{"compound": "gaseous Ni(EtCp)H", "system": "name: (ethylcyclopentadienyl)hydridonickel", "method": "G0W0@ωB97X-D3(BJ)//ωB97X-D3(BJ)", "remark": "not checked against measurements", "binding energy of the occupied level numbered 7 from the HOMO, degenerate sets counted once [eV]": 10.0, "binding energy of the occupied level numbered 8 from the HOMO, degenerate sets counted once [eV]": 10.8, "binding energy of the occupied level numbered 9 from the HOMO, degenerate sets counted once [eV]": 11.2, "binding energy of the occupied level numbered 10 from the HOMO, degenerate sets counted once [eV]": 11.7, "binding energy of the occupied level numbered 11 from the HOMO, degenerate sets counted once [eV]": 11.8, "binding energy of the occupied level numbered 12 from the HOMO, degenerate sets counted once [eV]": 11.9}
{"compound": "gaseous GeH3(iBu)", "system": "name: isobutylgermane", "method": "G0W0@ωB97X-D3(BJ)//ωB97X-D3(BJ)", "binding energy of the occupied level numbered 7 from the HOMO, degenerate sets counted once [eV]": 14.6, "binding energy of the occupied level numbered 8 from the HOMO, degenerate sets counted once [eV]": 15.2, "binding energy of the occupied level numbered 9 from the HOMO, degenerate sets counted once [eV]": 15.9, "binding energy of the occupied level numbered 10 from the HOMO, degenerate sets counted once [eV]": 17.9, "binding energy of the occupied level numbered 11 from the HOMO, degenerate sets counted once [eV]": 19.0}
{"compound": "gaseous SeEtF", "system": "name: ethylfluoroselenium", "method": "G0W0@ωB97X-D3(BJ)//ωB97X-D3(BJ)", "binding energy of the occupied level numbered 7 from the HOMO, degenerate sets counted once [eV]": 15.2, "binding energy of the occupied level numbered 8 from the HOMO, degenerate sets counted once [eV]": 15.9, "binding energy of the occupied level numbered 9 from the HOMO, degenerate sets counted once [eV]": 16.5}
{"compound": "gaseous GeFBr3", "system": "name: tribromofluorogermane", "method": "G0W0@ωB97X-D3(BJ)//ωB97X-D3(BJ)", "binding energy of the occupied level numbered 7 from the HOMO, degenerate sets counted once [eV]": 15.7, "binding energy of the occupied level numbered 8 from the HOMO, degenerate sets counted once [eV]": 18.8}